ZrPtSe₂Te₂ (P3̄m1)
functional: optB88-vdW
mean density of states in a window of roughly ±0.2 eV centred on EF: 0.305 states/eV per atom

ScNbRuIn (P4mm), +1.6% uniaxial strain along [100]
functional: LDA (VWN)
mean density of states in a window of roughly ±0.2 eV centred on EF: 0.826 states/eV per atom
average vF: 2.322 10⁵ m/s

BaSr₄Mg₄ (I4/mmm)
functional: GGA-PBEsol
remark: doubtful
mean density of states in a window of roughly ±0.2 eV centred on EF: 1.101 states/eV per atom

Au₆Si (R3̄m)
functional: HSE
mean density of states in a window of roughly ±0.2 eV centred on EF: 0.229 states/eV per atom

Mg4CuPdGe2 (P-6m2), +1% uniaxial strain along [1-100]
functional: WC
mean density of states in a window of roughly ±0.2 eV centred on EF: 0.343 states/eV per atom

1T-NbS₂ (P3̄m1), +2% uniaxial strain along [11-20], other dimensions held
functional: GFN1-xTB (tight binding)
mean density of states in a window of roughly ±0.2 eV centred on EF: 1.153 states/eV per atom
average vF: 1.965 10⁵ m/s
total energy per atom referenced to zero strain: 2.607 meV atom⁻¹
uniaxial tensile stress (negative in compression): 2.190 GPa

AgNi3Al4 (P4/mmm)
functional: r2SCAN+rVV10
mean density of states in a window of roughly ±0.2 eV centred on EF: 0.322 states/eV per atom

CoPt₄Ni₃ (I4/mmm)
functional: WC
mean density of states in a window of roughly ±0.2 eV centred on EF: 1.414 states/eV per atom
spin polarization around the Fermi energy: -58.51 %
maximum atom-resolved spin moment: 1.895 μ_B